a-InGaZnO4 at a low density of 4.75 g/cm³, Zn atom (bonded to 3 O; 3.68 Å from the defect) at an O vacancy holding two H (charge 0; as two H on metals; the missing O was bonded to 2 In, 1 Ga and 1 Zn; nearest metals Zn at 2.0 Å, Ga at 2.4 Å, In at 2.5 Å, In at 2.5 Å and Ga at 3.3 Å) by r2SCAN meta-GGA (remark: not checked against measurements; a learned potential made the glass; with the core hole its sign may differ) => initial-state Zn 1s binding energy relative to the average for zinc in the defect-free film 0.77 eV, initial-state ΔBE(Zn 1s) vs. the same atom without the defect 0.20 eV